Calculated properties

compound; space group; system; theory; remark; result
zinc-blende gallium(III) arsenide; -; Au on the Ga site (AuGa), q = +1, S = 3/2, approximately C_3v symmetry; HSE06; the ground state is unsure; "net spin on all the As atoms 2.21 electrons; net spin on all the Au atoms 0.44 electrons; net spin on all the Ga atoms 0.35 electrons"
wurtzite GaN; P63mc; As on N's site next to P on N's site, charge +1, spin 1/2, about C1 symmetry; DD-PBE0 on HSE06 geometries; -; "net spin on all the As atoms 0.29 electrons; net spin on all the Ga atoms 0.20 electrons; net spin on all the N atoms 0.26 electrons; net spin on all the P atoms 0.25 electrons"
rutile germanium oxide; -; As on the Ge site (AsGe), charge 0, spin 1/2, about D2h symmetry; HSE06; this charge is never the stable one; "net spin on all the As atoms 0.28 electrons; net spin on all the Ge atoms 0.08 electrons; net spin on all the O atoms 0.64 electrons"